First-principles data

PBE0@PBE gives 2H-LiNbS₂ (under an applied pressure of 12 GPa) a computed energy band gap of 1.69 eV.
PBEsol predicts that AgIn₂LiTe₄ (space group I4̄, #82) has a computed energy band gap of 0.81 eV.
r2SCAN0 gives C₂SiTi (space group R3m, #160) a computed energy band gap of 2.96 eV.
PBEsol predicts that antifluorite Be₂C (ε_biax = -1.5% in the (001) plane) has a computed energy band gap of 0.95 eV.